According to PET-OMat-S (machine-learned potential), FeRh2Al3 (space group P4/mmm, no. 123) has a formation enthalpy of -0.85 eV per atom. According to DFT (r2SCAN), Tl2AlF6 (space group C2/m, no. 12) has a formation enthalpy of -2.75 eV per atom. According to SCAN0, C14H12N2S4 (space group P-1, no. 2) has a theoretical minimum vertical band gap of 2.494 eV. According to DFT (r2SCAN), CoRu5Sn6 (space group C2/m, no. 12) has a mass density of 9.101 g/cm³, an average nearest-neighbour interatomic distance of 2.663 Å, a length of lattice vector a of 10.94 Å, a b of 8.782 Å, a lattice parameter c of 5.419 Å and a β angle of the conventional unit cell of 116.5 degrees. At the r2SCAN+SOC level, Hf2Cu2AlSiAs2 (space group P-4m2) shows a formation enthalpy of -0.54 eV per atom. According to optB86b-vdW+U, Cu2HgSnS2Se2 (space group P1) has a reflectance R at λ = 589 nm of 31.63 %, a n at 589 nm of 3.160, an absorption index k at 589 nm of 1.087, a n at 193 nm of 2.009 and an absorption index k at 193 nm of 1.714. According to DFT (LDA), Pb2ZrO4 (space group I4/mmm) has a V/N of 15.0 A^3/atom. At the MACE-MPA-0 (machine-learned potential) level, RuCoSi (space group P4/nmm) shows a formation enthalpy of -0.39 eV per atom. According to PET-OMat-S (machine-learned potential), Co4N (space group Pm-3m) (at 4 GPa) has a V/N of 10.1 A^3/atom. At the DFT (PBEsol) level, ordered Cs2AuSb0.5P0.5 (space group Amm2, no. 38) shows a lowest optical phonon frequency at Γ (imaginary shown as negative) of 27.68 cm-1. At the DFT (r2SCAN) level, SrCuSn (space group P6_3/mmc, no. 194) shows a c33 of 60.66 GPa, a c44 of 25.13 GPa, a VRH Poisson's ratio of 0.320, a longitudinal acoustic velocity (polycrystalline average) of 3.706 km/s, a polycrystalline shear wave velocity of 1.909 km/s and a Debye temperature from elastic wave velocities of 211.4 K. At the DFT (PBEsol) level, Ba2Rh2Zn (space group R-3m, no. 166) (+1.6% biaxial strain in the (10-10) plane, other dimensions held) (remark: doubtful) shows a density of states within about 0.2 eV of the Fermi energy of 1.074 states/eV per atom. In the lab, NbN0.75 (alloy) shows a band gap of 0 eV (metallic, no gap). At the PBEsol+DMFT level, Nb4N3 (space group R-3m, no. 166) shows a theoretical band gap of 0.00 eV. According to optPBE-vdW, Co2Cu2Ni (space group P1, no. 1) has a net spin moment of 0.71 Bohr magnetons per atom. According to PBEsol+DMFT, BaAgNiAl5 (space group C2/m, no. 12) has a largest persistent d-electron local moment in the paramagnet of 0.000 μ_B, an instantaneous d-shell moment (maximum over sites) of 0.941 μ_B and a quasiparticle mass enhancement factor m*/m_b of 1.035. According to hybrid DFT (HSE06), SrY2S3 (space group P-3m1) (started as P-3m1 (form 2)) (remark: doubtful: it includes the strain energy of another functional's geometry) has an energy relative to the P-3m1 (form 1) phase of -8.680 meV per atom. At the SevenNet-l3i5 (machine-learned potential) level, PdCuAsO (space group P4/nmm, no. 129) (+1.5% biaxial strain in the (001) plane) shows a V/N of 17.2 A^3/atom. At the hybrid DFT (HSE06) level, Cr2N (space group I4_1/amd, no. 141) (remark: doubtful: it includes the strain energy of another functional's geometry) shows an energy per atom referenced to the P-31m structure of 54.77 meV per atom. According to LAK, MgCu3 (space group Pmmn, no. 59) has a density of states within about 0.2 eV of the Fermi energy of 0.274 states/eV per atom. At the r2SCAN+rVV10 level, NbMoTe4 (space group P-3m1) (+2% biaxial strain in the (0001) plane) shows a lattice strain Δd/d_0 of the (0001) planes of -1.458 %. According to rVV10+SOC, α-O (space group C2/m, no. 12) (started as C2/c) has a max. atomic spin moment m_s of 0.809 μ_B, a maximum absolute m_orb over all atomic sites of 0.000 μ_B and an energy per atom referenced to the C2/m structure of -0.08 meV per atom. According to LDA+SOC, Sc3Hf2ZrIr6 (space group Cmmm) has a formation enthalpy of -0.94 eV per atom. According to DFT (r2SCAN), Mn3CoNi4 (space group P4/mmm, no. 123) (+3% biaxial strain in the (001) plane) has a net spin moment of 1.93 Bohr magnetons per atom. At the SevenNet-0 (machine-learned potential) level, IrAlO4 (space group I4_1md, no. 109) (at 2.5 GPa) shows a V/N of 10.0 A^3/atom.